## beta-silicon nitride, germanium-oxygen pair (Ge_Si–O_N), charge 0, spin 1/2, on the N site with 3 Si at a mean 1.73 Å, about Cs symmetry, nucleus: N with 3 Si at 1.74 Å, 3.76 Å from the atom with the most spin
r2SCAN on HSE06 geometries results
remark: this charge is never the stable one; in a test radical the isotropic part was over 25% off the all-electron value
isotropic ¹⁴N hyperfine coupling a: 1.67 MHz
axial ¹⁴N hyperfine coupling b (A∥ = a + 2b): 0.81 MHz